Simulation summary

Task: estimate the r²SCAN result for the antiphase boundary with (110) as its boundary plane in cubic AlAs (space group F-43m, cubic) (laterally displaced from the ideal geometry, in-plane biaxial strain ε = −2%) (remark: not checked against measurements).
Answer: fault energy per unit area 1042 mJ/m²

Q: What does HSE06 on r2SCAN geometries give for the single Shockley stacking fault (3,1) on (0001) in SiC (space group P63mc) (4H polytype, Zhdanov numbers counted towards the Si face)?
A: The fault energy per unit area is 14.7 mJ/m².

Q: What does LDA on r2SCAN geometries give for the shifted (110) antiphase boundary in cubic BeTe (space group F-43m, cubic) (after a lateral shift from the ideal structure) (remark: not checked against measurements)?
A: The fault energy per unit area is 608 mJ/m².

Task: estimate the PBEsol on r2SCAN geometries result for the antiphase boundary with (112) as its boundary plane in cubic InAs (space group F-43m, cubic) (after in-plane rigid-body translation from the ideal structure, average of two inequivalent boundaries) (remark: not checked against measurements; the two boundaries charge each other, so it depends on their spacing).
Answer: fault energy per unit area 501 mJ/m²

Q: What does r²SCAN give for the intrinsic stacking fault on (111) in BP (space group F-43m)?
A: The fault energy per unit area is 75.8 mJ/m² and the unrelaxed fault energy is 89.4 mJ/m².

Task: estimate the LDA on r2SCAN geometries result for the I1-type BSF on (0001) in hexagonal Ti (space group P6_3/mmc, hexagonal) (remark: not checked against measurements).
Answer: fault energy per unit area 194 mJ/m²

Task: estimate the PBEsol on r2SCAN geometries result for the I1-type BSF on (0001) in hexagonal AlN (space group P6_3mc, hexagonal) (at an electron carrier density ne of 2×10^20 cm^-3) (remark: not checked against measurements).
Answer: fault energy per unit area 84.9 mJ/m²

Task: estimate the LDA on r2SCAN geometries result for the coherent twin boundary on (111) in ZnTe (space group F-43m) (a rotation twin, with 10×10²⁰ free electrons per cm³) (remark: not checked against measurements).
Answer: fault energy per unit area 6.0 mJ/m²

Task: estimate the LDA on r2SCAN geometries result for the (11-20) prismatic stacking fault in hexagonal Si (space group P6_3/mmc, hexagonal) (rigid-body shift (1/2)[1-101]) (remark: not checked against measurements).
Answer: fault energy per unit area 560 mJ/m²

Q: What does r²SCAN give for the antiphase boundary with (110) as its boundary plane in cubic ZnSe (space group F-43m, cubic) (laterally displaced from the ideal geometry, in-plane biaxial strain ε = −2%) (remark: not checked against measurements)?
A: The fault energy per unit area is 2037 mJ/m².

Q: What does HSE06 on r2SCAN geometries give for the antiphase boundary on (110) in BN (space group F-43m) (after sliding sideways from the ideal structure, with 10×10²⁰ free holes per cm³) (remark: not checked against measurements; the cell has little or no gap)?
A: The fault energy per unit area is 5660 mJ/m².

Task: estimate the PBEsol on r2SCAN geometries result for the coherent twin boundary on (111) in GaAs (space group F-43m) (a rotation twin, with 2×10²⁰ free electrons per cm³) (remark: not checked against measurements).
Answer: fault energy per unit area 23.5 mJ/m²

Q: What does HSE06 on r2SCAN geometries give for the (111) coherent twin boundary in cubic InP (space group F-43m, cubic) (rotational twin, free-hole concentration 2×10²⁰ cm⁻³) (remark: not checked against measurements; the cell has little or no gap)?
A: The fault energy per unit area is 8.0 mJ/m².

Task: estimate the RPBE on r2SCAN geometries result for the I1 stacking fault on (0001) in Cd (space group P63/mmc) (remark: not checked against measurements).
Answer: fault energy per unit area 13.2 mJ/m²

Q: What does PBEsol on r2SCAN geometries give for the (111) coherent twin boundary in cubic ZnS (space group F-43m, cubic) (rotational twin, n-type, carrier concentration 2×10^20 cm^-3) (remark: not checked against measurements)?
A: The fault energy per unit area is 6.9 mJ/m².

Task: estimate the RPBE on r2SCAN geometries result for the antiphase boundary with (110) as its boundary plane in cubic CoAl (space group Pm-3m, cubic) (R = 1/2[1-11], after in-plane sliding away from the ideal structure) (remark: the same calculation in r2SCAN missed its lab check).
Answer: fault energy per unit area 957 mJ/m²